First-principles data

Cl on O's site in amorphous In-Ga-Zn oxide (In:Ga:Zn = 1:3:6), at an O site originally bonded to Ga at 1.85 Å, Zn at 1.96 Å, Zn at 2.05 Å, In at 2.63 Å, Fermi level at the conduction band minimum, against ½Cl2 and ½O2 by DD-PBE0 (remark: a learned potential made the glass; not checked against measurements; one site in one model) => formation energy (charge +1) 2.31 eV, formation energy (charge -1) 2.83 eV
self-trapped holes (a peroxide at charge +2) in amorphous In-Ga-Zn oxide (In:Ga:Zn = 3:1:1), on atoms within a few Å of an O site at the top of the valence band, originally bonded to Zn at 1.87 Å, Ga at 1.92 Å, In at 2.03 Å, Fermi level at the conduction band minimum, against the perfect film by HISS (remark: a learned potential made the glass; not checked against measurements, and a related check on crystals missed; a single hole may be bound too weakly; one site in one model) => formation energy (charge +1) 1.64 eV
SiF$_3$ adsorbate on NiSi$_2$(111), Si-terminated by RPBE//rev-vdW-DF2 (remark: the same calculation in rev-vdW-DF2 missed its lab check) => formation energy (against HF(g), SiH4(g) and H2(g)) -3.65 eV
Rh(MeCp) adsorbed on Rh(111) by optB88-vdW//rev-vdW-DF2 (remark: the same calculation in rev-vdW-DF2 missed its lab check) => formation energy (against Rh(s), CH4(g) and H2(g)) 5.36 eV
CH$_2$C(O)CHCO adsorbed on the Ru(10-11) surface by rev-vdW-DF2 (remark: this method missed its lab check) => formation energy (against CH4(g), H2O(g) and H2(g)) 2.88 eV
cyclo[CH2CH2CH2CH2CH] adsorbed on Sc/Si-terminated ScSi(010) (axes c < a < b) by RPBE//rev-vdW-DF2 (remark: the same calculation in rev-vdW-DF2 missed its lab check; the program warned about an electronic state) => formation energy (against CH4(g) and H2(g)) 4.72 eV
AlH$_2$(N(CH$_3$)$_3$)* on W(110) by RPBE//rev-vdW-DF2 (remark: the same calculation in rev-vdW-DF2 missed its lab check; some starts fell apart, so it may be short-lived) => formation energy (against Al(s), CH4(g), NH3(g) and H2(g)) 0.92 eV
Si adatom on Mo(110) precovered with 12.5 C atoms per nm², surface cell area 1.12 nm² by r2SCAN+rVV10//rev-vdW-DF2 (remark: the same calculation in rev-vdW-DF2 missed its lab check on clean surfaces; the surface itself rearranges; the layer rearranges into a lower form than its reference; the layer has a lower arrangement that the search missed; may include a further rebuilding of the surface) => formation energy (against SiH4(g) and H2(g)) -1.96 eV, change in adsorption energy from the clean surface (positive if weaker) -0.76 eV
amorphous gallium zinc oxide (2:1 Ga:Zn) with one O replaced by N, O site with bonds to Ga (1.83, 1.94 Å) and Zn (2.09 Å) before defect formation, ε$_F$ at the CBM, μ = ½E(N$_2$) and ½E(O$_2$) by DD-PBE0 (remark: a learned potential made the glass; not checked against measurements, and a related check on crystals missed; a single hole may be bound too weakly; one site in one model) => formation energy (charge 0) 4.90 eV
MoO(NH)Cl3 adsorbed on Mo/N-terminated β-Mo2N(001) by rev-vdW-DF2 (remark: this method missed its lab check) => formation energy (against Mo(s), HCl(g), NH3(g), H2O(g) and H2(g)) -6.22 eV
CHNH2 adsorbed on Al/Ni-terminated NiAl(110) by r2SCAN+rVV10//rev-vdW-DF2 (remark: the same calculation in rev-vdW-DF2 missed its lab check) => formation energy (against CH4(g), NH3(g) and H2(g)) 1.50 eV
CH$_3$C(C)NC(ads) on CoSi(100) with Co/Si termination by RPBE//rev-vdW-DF2 (remark: the same calculation in rev-vdW-DF2 missed its lab check) => formation energy (against CH4(g), NH3(g) and H2(g)) 7.04 eV